Computed values

substitutional Co_Si at the coincidence-site interface of C54-structure TiSi₂(001) with a graphene bilayer, 1 solute per 0.59 nm², 1:4 surface-cell match, 0.1° rotation, graphene strained -2.8% and -3.4%, a < b < c setting; RPBE+D4 (remark: not checked against measurements; an idealized interface, with no sites tried inside the graphene); segregation energy at the most stable site, relative to a substitutional site in bulk TiSi₂ (negative = favorable segregation): -2.47 eV
Si→Al substitution at the coincident-site-lattice interface of C54 TiSi₂(001) and TaN(0001) (WC type, Ta-terminated), substituting on the most compressed Si site, one solute atom per 1.38 nm², matched at 7:19 surface cells, rotated by 4.2°, TaN strained by -1.2% and -1.8%, with a the shortest axis and c the longest; r2SCAN meta-GGA (remark: not checked against measurements; an idealized interface, with no sites tried inside the TaN; the host has moments that may be an artifact); segregation energy from substitutional solution in the TiSi₂ bulk (negative when the solute is bound): 0.07 eV
substitutional Mg on a Ti site at the C54 TiSi₂(001)/Si-terminated 3C-SiC(111) coincidence interface, Ti site at 1.2 Å from the interface plane, coverage one atom per 0.59 nm², 3:7 matching of surface cells, rotation 10.7°, SiC strain 1.6% and 1%, lattice setting a ≤ b ≤ c; r2SCAN meta-GGA (remark: not checked against measurements; an idealized interface, with no sites tried inside the SiC); segregation energy from substitutional solution in the TiSi₂ bulk (negative when the solute is bound): -1.28 eV
substitutional Al on Ti sites at the (101) twin boundary of C54-TiSi₂, A = 0.80 nm² per solute, unit cell set with c > b > a; r2SCAN meta-GGA (remark: not checked against measurements); segregation energy at the most stable site, relative to a substitutional site in bulk TiSi₂ (negative = favorable segregation): -0.22 eV
As_Si at the coincidence-site interface between C54 TiSi₂(001) and TiN(111) terminated by N, Si site at 2.8 Å from the interface plane, coverage one atom per 1.38 nm², 7:19 matching of surface cells, rotation 4.2°, TiN strain -3.1% and -3.6%, lattice setting a ≤ b ≤ c; r2SCAN meta-GGA (remark: not checked against measurements; an idealized interface, with no sites tried inside the TiN); segregation energy from substitutional solution in the TiSi₂ bulk (negative when the solute is bound): -0.24 eV